First-principles data

* RbErTe2 (R-3m): r²SCAN+rVV10 (remark: 4f moments left out) net magnetic moment μ 0.0 Bohr magnetons per atom